Computed values

crystal & system & theory & remark & quadrupole coupling C_Q of ¹⁷O [MHz] & field-gradient asymmetry η \\
\hline
am-InGaZnO$_4$ & O atom (bonded to 1 Ga and 3 Zn; 2.67 Å from the defect) at an O vacancy holding one H (charge -1; as H on metal; the missing O was bonded to 1 In, 1 Ga and 1 Zn; nearest metals Ga at 1.8 Å, Zn at 2.1 Å, In at 2.6 Å, Zn at 2.7 Å and Zn at 3.3 Å) & r2SCAN meta-GGA & such values missed their lab check; a learned potential made the glass; it may ionize in a larger cell; metals trap two of the electrons, and in HSE06 such forms are almost never as stable as charge +1; includes a lasting rearrangement of the glass; the sign means little, as η is near 1 & 2.33 & 0.99 \\